Computed values

- orthorhombic Bi₃Ba₂ [Immm, orthorhombic]: r2SCAN+rVV10 total magnetic moment per atom 0.00 μB per atom
- orthorhombic InNaS₂ [Pna2₁, orthorhombic]: r2SCAN total magnetic moment per atom 0.00 μB per atom
- orthorhombic HfPI [Pmmn, orthorhombic]: HSE06+D3 total magnetic moment per atom 0.00 μB per atom
- cubic PbPdSb [P2₁3, cubic]: r2SCAN total magnetic moment per atom 0.00 μB per atom
- orthorhombic BiOAt [Pnma, orthorhombic]: r2SCAN+rVV10 total magnetic moment per atom 0.00 μB per atom
- tetragonal ordered Ga₀.₅Al₀.₅N [P4̄m2, tetragonal]: HSE06 total magnetic moment per atom 0.00 μB per atom
- Li3Ni5FeO9 [C2/m]: r2SCAN+U (remark: the magnetic order is undecided) total magnetic moment per atom 0.11 μB per atom
- TlCl [Cmcm]: rev-vdW-DF2 total magnetic moment per atom 0.00 μB per atom
- rhombohedral NaSbP₂Se₆ [R3, rhombohedral]: r2SCAN total magnetic moment per atom 0.00 μB per atom
- rhombohedral Ru₂Y₂Te [R3̄m, rhombohedral]: r2SCAN total magnetic moment per atom 0.00 μB per atom
- trigonal ZnAgKS₂ [P3m1, trigonal]: r2SCAN total magnetic moment per atom 0.00 μB per atom
- rhombohedral Bi₂PbCd [R3̄m, rhombohedral]: r2SCAN+rVV10 total magnetic moment per atom 0.00 μB per atom
- monoclinic MgTeO₄ [P2₁/c, monoclinic]: r2SCAN total magnetic moment per atom 0.00 μB per atom
- hexagonal NbZrTe₂ [P6̄m2, hexagonal]: r2SCAN+rVV10 total magnetic moment per atom 0.00 μB per atom
- rhombohedral InBO₂ [R3̄c, rhombohedral]: r2SCAN total magnetic moment per atom 0.00 μB per atom
- cubic Cu₃NaS₂ [Fd3̄m, cubic]: r2SCAN total magnetic moment per atom 0.00 μB per atom
- tetragonal Be₃ZnTe₄ [P4̄m2, tetragonal]: r2SCAN total magnetic moment per atom 0.00 μB per atom
- BiCd2As3Cl4 [Pm]: r2SCAN+D4 total magnetic moment per atom 0.00 μB per atom
- hexagonal CuMnLi₃As₂ [P6₃mc, hexagonal]: r2SCAN total magnetic moment per atom 0.00 μB per atom
- NaBiF6 [R-3]: r2SCAN total magnetic moment per atom 0.00 μB per atom
- orthorhombic Ti₂ScCsO₆ [Imm2, orthorhombic]: r2SCAN total magnetic moment per atom 0.00 μB per atom
- cubic NiLiSb [P4̄3m, cubic]: r2SCAN total magnetic moment per atom 0.00 μB per atom
- monoclinic Hg₂BiF₅ [Cm, monoclinic]: r2SCAN total magnetic moment per atom 0.00 μB per atom
- monoclinic TcNb₂Ti₂ [C2/m, monoclinic]: PBEsol total magnetic moment per atom 0.00 μB per atom